{"compound": "Hg2SeTe3Zn2", "space_group": "P-4m2", "method": "DFT-r2SCAN", "remark": "doubtful: the gap is so narrow that the bands may be inverted", "hole effective mass mh* harmonically averaged over directions [mₑ]": 0.066}
{"compound": "AlCa2LiO4", "space_group": "I-42m", "method": "r2SCAN+D3(BJ)-ATM", "hole effective mass mh* harmonically averaged over directions [mₑ]": 6.391}
{"compound": "Br4Rb2Te", "space_group": "I4/mmm", "method": "r2SCAN+SOC", "remark": "doubtful", "hole effective mass mh* harmonically averaged over directions [mₑ]": 6.878}
{"compound": "AgH4MoNSe4", "space_group": "I-4", "method": "vdW-DF-C09", "hole effective mass mh* harmonically averaged over directions [mₑ]": 0.888}
{"compound": "Cs2SnTe4Zn2", "space_group": "C2/m", "method": "SCAN+rVV10", "hole effective mass mh* harmonically averaged over directions [mₑ]": 0.776}
{"compound": "AlAsO4 (aluminum arsenate)", "space_group": "I4_1/amd", "method": "MS0", "remark": "doubtful", "hole effective mass mh* harmonically averaged over directions [mₑ]": 1.634}
{"compound": "Al6As5Sb", "space_group": "P3m1", "method": "DFT (LDA)", "hole effective mass mh* harmonically averaged over directions [mₑ]": 0.275}
{"compound": "Ge5Si", "space_group": "P2_1", "method": "optB88-vdW", "hole effective mass mh* harmonically averaged over directions [mₑ]": 0.234}
{"compound": "Mg2Se4Sn", "space_group": "I-42m", "method": "DFT-r2SCAN", "hole effective mass mh* harmonically averaged over directions [mₑ]": 0.616}
{"compound": "AlIn2N4Sc", "space_group": "Cmmm", "method": "DFT (LDA)", "remark": "doubtful", "hole effective mass mh* harmonically averaged over directions [mₑ]": 0.584}
{"compound": "BaBr3H3O3Sr2", "space_group": "R3", "method": "DFT (LDA)", "hole effective mass mh* harmonically averaged over directions [mₑ]": 0.974, "formation energy referenced to the P3m1 phases of SrHOBr and BaHOBr [meV/atom]": -1.573}
{"compound": "YScS3", "space_group": "C2/m", "method": "DFT (LDA)", "hole effective mass mh* harmonically averaged over directions [mₑ]": 0.958}